Computed values

* Sn2Si4C3Ge3 (Cm), +2.4% biaxial strain in the (010) plane, other dimensions held: SCAN density of states within about 0.4 eV of the Fermi energy 0.166 states/eV per atom
* palladium nickel silicide (Pd3NiSi8) (Pmmm): r2SCAN meta-GGA density of states within about 0.4 eV of the Fermi energy 0.292 states/eV per atom
* B7 N6 P1 (I-4m2): revTPSS density of states within about 0.4 eV of the Fermi energy 0.034 states/eV per atom
* Hf-Mn-Co compound Hf2MnCo (I4mm): DFT (PBEsol) (remark: doubtful: the average over energy may be far from the value at the Fermi level itself, and can even change the other way) density of states within about 0.4 eV of the Fermi energy 0.725 states/eV per atom
* manganese boride (MnB4) (Immm), alternating spin-up and spin-down (001) planes: DFT-LDA (remark: doubtful) density of states within about 0.4 eV of the Fermi energy 0.217 states/eV per atom
* C4 Si3 Ta1 (P3m1): GFN1-xTB (tight binding) density of states within about 0.4 eV of the Fermi energy 0.310 states/eV per atom
* Co-Ni-Cu-Al compound CoNiCuAl3 (Pm), biaxial ε∥ = -0.75%, (010) plane: DFT (PBEsol) density of states within about 0.4 eV of the Fermi energy 0.423 states/eV per atom, spin polarisation near the Fermi level -5.61 %, maximum site-projected spin moment 0.403 μB, strain energy 0.735 meV/atom, mean in-plane stress σ∥ (positive = tensile) -1.289 GPa
* Pb3C2Ge (P63mc): DFT (PBE) density of states within about 0.4 eV of the Fermi energy 0.298 states/eV per atom
* Si (Pm-3m), started as Pm-3m: DFT-LDA density of states within about 0.4 eV of the Fermi energy 0.429 states/eV per atom
* zinc copper oxide (Zn5Cu3O8) (Cm), at p = 1 GPa: rev-vdW-DF2 (remark: doubtful) density of states within about 0.4 eV of the Fermi energy 0.525 states/eV per atom
* WSnS4 (Pmma), +1% uniaxial strain along [010]: DFT-LDA (remark: doubtful) density of states within about 0.4 eV of the Fermi energy 0.317 states/eV per atom
* Ni8GeSi7 (Cm): r2SCAN meta-GGA density of states within about 0.4 eV of the Fermi energy 0.262 states/eV per atom
* La4FeRu3Si4 (I-42m), on the lattice of La4Mn3FeSi4: PW91 (remark: doubtful) density of states within about 0.4 eV of the Fermi energy 0.736 states/eV per atom
* tungsten carbide (W3C) (Pnma), at the lattice parameters of Cr3C: LAK density of states within about 0.4 eV of the Fermi energy 0.345 states/eV per atom
* lead silicide (PbSi11) (P3m1): GFN1-xTB (tight binding) density of states within about 0.4 eV of the Fermi energy 0.194 states/eV per atom
* copper oxide (CuO2) (Fd-3m): WC (remark: doubtful: the run may have ended in a false, metastable or unconverged electronic or spin state) density of states within about 0.4 eV of the Fermi energy 1.075 states/eV per atom, maximum site-projected spin moment 0.001 μB